First-principles data

compound & symmetry & functional & result \\
\hline
(001) Ta$_{3}$Cd surface & No. 129 & r²SCAN & E$_{surf}$ 0.87 J/m^2 \\
BaPbGaTaO$_{6}$ & No. 216 & r²SCAN & E$_{form}$ -2.56 eV/atom \\
RaSnO3 & P63/mmc & r2SCAN+rVV10 & E$_{form}$ -2.46 eV/atom \\
CoRhGe$_{2}$ & No. 31 & r²SCAN & E$_{form}$ -0.29 eV/atom \\